{"formula": "gaseous AlMe2(NEt2)", "case": "name: (diethylamido)dimethylaluminium", "xc": "PBE0-D3(BJ)//ωB97X-D3(BJ)", "remark": "not checked against measurements", "adiabatic IP [eV]": 7.24}
{"formula": "gas-phase dissociation Al(iBu)⁺ → Al⁺ + iBu", "xc": "ωB97M-V//ωB97X-D3(BJ)", "remark": "not checked against measurements", "E_diss at 0 K [eV]": 1.38}
{"formula": "the first transition state in the aqueous cleavage of the Hf-N bond of Hf(OH)3-NHHf(OH)3 (a cluster model of the oxidised surface of a nitride of Hf) by H2O2 (keeping its O-O bond)", "case": "3 further explicit waters, etchant at 1 mol/L, a path on which the metal first binds the new group; at this point: Hf-O forms and H transfer", "xc": "ωB97M-V/SMD//B3LYP-D4", "WBI(Hf–N_leaving)": 0.51, "IAO charge on the central Hf atom [e]": 1.80, "IAO partial charge of the leaving nitrogen atom [e]": -0.98, "WBI of the forming Hf–O bond": 0.06}
{"formula": "pair of neutral Cl and Sc atoms in vacuum", "case": "spin-polarized (unrestricted), lowest state found", "xc": "scalar-relativistic PBE0", "remark": "unlike r2SCAN's", "net number of unpaired electrons at 1.2 Å": 0.00, "net number of unpaired electrons at 2 Å": 0.00}
{"formula": "arsenic-doped germanium (Fd-3m) with a substitutional dopant concentration of 8.1×10²⁰ cm⁻³ (1.85 at.%)", "case": "periodic charge-neutral doping, pristine r2SCAN lattice constants, SOC not included, using the L-valley conduction band edge", "xc": "TASK on r2SCAN geometries", "remark": "the same calculation in HSE06 missed its lab check", "BM shift (undoped host, RBA, same electron density n) [eV]": 0.584, "electron optical mass (pristine host, rigid-band model, same carrier concentration) [mₑ]": 0.171, "ħω_p (unscreened, undoped host in the RBA, equal electron density) [eV]": 2.56}
{"formula": "F⁻ formation from gaseous CF3 by electron-induced ion-pair dissociation, leaving CF2⁺", "xc": "CCSD(T)//ωB97X-D3(BJ)", "remark": "not checked against measurements", "Eth (thermochemical, 0 K) [eV]": 11.61}
{"formula": "amorphous In-Ga-Zn oxide (In:Ga:Zn = 3:2:1)", "case": "In atom (neighbours O at 2.04, 2.08, 2.11 and 2.13 Å; nearest metal Ga at 3.24 Å; 5.83 Å from the defect) at an O vacancy (charge +1; the missing O was bonded to 1 In, 1 Ga and 1 Zn; nearest metals In at 2.2 Å, Ga at 2.5 Å, Zn at 2.6 Å, Zn at 2.7 Å and In at 3.4 Å)", "xc": "r2SCAN", "remark": "a learned potential made the glass; it may ionize in a larger cell; this form is never the stable one in HSE06", "s contribution to the local spin moment in the PAW sphere [electrons]": 0.007, "p-orbital spin population in the atom's PAW sphere [electrons]": 0.001, "d-orbital spin population in the atom's PAW sphere [electrons]": 0.000}
{"formula": "clean (111) facet of Cu", "case": "reaction Ru(EtCp)2 → Ru(EtCp)* + EtCp* (Ru(EtCp)2 = bis(ethylcyclopentadienyl)ruthenium) at a full inhibitor layer of pyridine (bound by pyridine → C5H4N* + ½ H2; 4.7 per nm²), at a gas pressure of 10 Pa, in a 1.48 nm² simulation cell", "xc": "transition-state theory on rev-vdW-DF2//r2SCAN+rVV10", "remark": "not checked against measurements; a surface atom is drawn up, over an unknown barrier; from a constrained structure, not a true saddle; with estimated vibrations", "common logarithm of the forward reaction rate coefficient (per second, from the adsorbed state) at 250 °C": -24.4}
{"formula": "gas-phase reaction HfCp2Cl2 + cyclo[OSiH2OSiH2OSiH2] → Hf(OSiH2OSiH2OSiH2Cl)Cp2Cl", "case": "second reactant: a molecular model of a siloxane ring of three Si; surface modeled: silica", "xc": "transition-state theory with Eckart tunneling on PW6B95-D3(BJ)//ωB97X-D3(BJ)", "remark": "not checked against measurements", "log₁₀ of the second-order rate constant (cm³ molecule⁻¹ s⁻¹) in the infinite-pressure limit at 100 °C": -27.6, "log₁₀ of the second-order rate constant (cm³ molecule⁻¹ s⁻¹) in the infinite-pressure limit at 200 °C": -25.2, "log₁₀ of the second-order rate constant (cm³ molecule⁻¹ s⁻¹) in the infinite-pressure limit at 300 °C": -23.6, "log₁₀ of the second-order rate constant (cm³ molecule⁻¹ s⁻¹) in the infinite-pressure limit at 400 °C": -22.4}
{"formula": "gas-phase reaction Ti(MeCp)Cl3 → Ti(MeCp)Cl2 + Cl", "xc": "a collision-limit estimate on ωB97M-V//PBE0-D3(BJ)", "remark": "not checked against measurements", "upper limit of log10 k∞ (k∞ in s⁻¹) at 200 °C": -19.2, "upper limit of log10 k∞ (k∞ in s⁻¹) at 300 °C": -12.8, "upper limit of log10 k∞ (k∞ in s⁻¹) at 400 °C": -8.4}
{"formula": "thermal ALD of Ru on Ru(0001) from Ru(cymene)(tmm), then O2", "case": "doses: 10 Pa for 2 s then 100 Pa for 10 s, with 5 s purges, cymene: p-cymene, tmm: trimethylenemethane", "xc": "a mean-field microkinetic model on rev-vdW-DF2 (worse than guessing on published processes)", "remark": "this model missed its lab check; the model has no sink for the precursor's carbon, so any that stays limits growth; rests on which adsorbates are assumed to crowd each other; the precursor may go on decomposing, so the real window may end far lower; the film may be impure", "onset temperature of the ALD window in a scan from 50 to 400 °C [°C]": 300}
{"formula": "amorphous Si2N2O", "case": "one Ne atom, at one cell's bottleneck, in a ring of 5 Si, 4 N and 1 O atoms, centred 1.85 Å from the nearest atom of the undisturbed glass, closest contact Ne to O 2.19 Å", "xc": "r2SCAN on r2SCAN+rVV10 geometries", "remark": "not checked against measurements; a learned potential made the glass", "bottleneck energy of the easiest permeation path through the glass, relative to the permeant in vacuum [eV]": 2.37, "diffusion barrier (highest point on the lowest-barrier path through the glass, relative to the lowest-energy site) [eV]": 2.38}
{"formula": "dissociation of adsorbed CH2CHCH into adsorbed CHCHCH and H on the Al/Ni-terminated NiAl(110) surface", "xc": "rev-vdW-DF2", "remark": "this method missed its lab check", "activation barrier relative to the adsorbed reactant [eV]": 0.65}
{"formula": "silyl-transfer reaction SiH2I2 + SiH4 → SiH3SiHI2 + H2 in the gas phase", "xc": "r2SCAN-D4//ωB97X-D3(BJ)", "remark": "not checked against measurements", "molar reaction enthalpy ΔrH at T = 298 K [kJ/mol]": -1.4}
{"formula": "clean (110) facet of Mo", "case": "reaction [C4H10O3P]* + Mo(PhEt)2 → [C4H10O3P]Mo(PhEt)* + PhEt (Mo(PhEt)2 = bis(ethylbenzene)molybdenum) at a full inhibitor layer of butylphosphonic acid (bound by BuPO3H2 → PC4H10O3* + ½ H2; 5.9 per nm²), less one molecule per cell,, at a gas pressure of 10 Pa, in a 1.54 nm² simulation cell", "xc": "transition-state theory on r2SCAN+rVV10", "remark": "not checked against measurements; from a constrained structure, not a true saddle; its electronic state is in doubt; the final products' energy is unknown; the reference layer relaxed to a lower form; with estimated vibrations", "log10 of the site-normalized net reaction rate in s⁻¹ at 150 °C, with competing channels neglected": -57.8, "log10 of the site-normalized net reaction rate in s⁻¹ at 250 °C, with competing channels neglected": -47.2, "log10 of the site-normalized net reaction rate in s⁻¹ at 350 °C, with competing channels neglected": -39.9}
{"formula": "an adlayer of atomic I on W(110)", "case": "1.14 nm² cell", "xc": "rev-vdW-DF2", "average formation energy per adsorbate with respect to I2 gas, 0.9 adsorbates/nm² [eV]": -2.52, "average formation energy per adsorbate with respect to I2 gas, 1.8 adsorbates/nm² [eV]": -2.53, "average formation energy per adsorbate with respect to I2 gas, 2.6 adsorbates/nm² [eV]": -2.52, "average formation energy per adsorbate with respect to I2 gas, 3.5 adsorbates/nm² [eV]": -2.55, "average formation energy per adsorbate with respect to I2 gas, 4.4 adsorbates/nm² [eV]": -2.47, "average formation energy per adsorbate with respect to I2 gas, 5.3 adsorbates/nm² [eV]": -2.40}
{"formula": "β-Si3N4", "sg": "#176", "case": "nitrogen monovacancy next to a substitutional aluminum impurity at the silicon site (V_N–Al_Si), charge +1, spin 1/2, on the N site with 3 Si at a mean 1.73 Å, about Cs symmetry, nucleus: N with 3 Si at 1.69 to 1.77 Å, 1.69 Å from the atom with the most spin", "xc": "PBEsol on HSE06 geometries", "remark": "this charge is never the stable one", "a_iso(¹⁴N) [MHz]": 13.5, "¹⁴N dipolar HFCC A_dip (A∥ = A_iso + 2A_dip) [MHz]": 2.30, "¹⁴N nuclear quadrupole coupling constant [MHz]": -1.92, "spin-up minus spin-down electron count in the atom's Voronoi cell [electrons]": 0.047}
{"formula": "amorphous Al2O3 bearing 7.2 OH groups per square nanometer", "case": "C atom (in C3H7Cl2Si; bonded to 3 H and C) of reacted Si(nPr)Cl3 (split into C3H7Cl2Si (on O) and Cl (with no bond to the surface)), at a coverage of 0.90/nm²", "xc": "r2SCAN on r2SCAN+rVV10 geometries", "remark": "one small patch, and a learned potential made the glass; the surface is metastable, as it has a lower form; other products may be lower", "ground-state Bader charge of C [e]": 0.14, "Bader charge of C with the core hole (hole charge included) [e]": -1.07, "increase in the adsorbate's Bader electron population with the core hole (an overestimate of the charge transfer)": 0.06}
{"formula": "amorphous multicomponent oxide with In, Ga and Zn cations in a mole ratio of 2:1:1", "case": "In atom (bonded to 6 O; 3.68 Å from the defect) at an O vacancy (charge +2; the missing O was bonded to 2 In and 2 Zn; nearest metals Zn at 2.2 Å, Zn at 2.4 Å, In at 2.5 Å, In at 2.7 Å and Ga at 2.9 Å)", "xc": "HSE06 on r2SCAN geometries", "remark": "such values missed their lab check, which had only other elements; a learned potential made the glass; includes a lasting rearrangement of the glass; the sign means little, as η is near 1", "C_Q (e²qQ/h) of ¹¹⁵In [MHz]": -147}
{"formula": "TiN", "sg": "#225", "case": "C randomly substituted for N, 12.0 defects per 100 lattice sites, i.e. 24% of the N sublattice", "xc": "PBEsol", "D_calc [g/cm3]": 5.39, "volume change relative to the perfect crystal with the same number of lattice sites (uncertainty at least 0.5 percentage points) [%]": 1.4}
{"formula": "gas-phase dissociative ionization e⁻ + SnCl4(thf) → SnCl3(thf) + Cl⁺ + 2 e⁻", "case": "thf: tetrahydrofuran", "xc": "B2GP-PLYP-D3(BJ)//ωB97X-D3(BJ)", "remark": "not checked against measurements", "Eth (thermochemical, 0 K) [eV]": 16.28}
{"formula": "TaCl2Br2⁻(g) → TaClBr2⁻(g) + Cl(g)", "xc": "ωB97M-V//ωB97X-D3(BJ)", "remark": "not checked against measurements", "E_diss at 0 K [eV]": 4.92}
{"formula": "amorphous InGaZnO4 (cooled at 270 K/ps)", "case": "O atom (bonded to 1 In and 3 Zn at 1.93 to 2.16 Å), defect-free, quenched sample 1", "xc": "r2SCAN", "remark": "such values missed their lab check; a learned potential made the glass", "¹⁷O QCC (C_Q) [MHz]": -1.07, "asymmetry parameter η of the electric field gradient tensor": 0.56}
{"formula": "gaseous WO2Cl2⁺", "case": "doublet, cation of: dichlorodioxotungsten", "xc": "ωB97X-D3(BJ)", "∠O–W–O [degrees]": 100}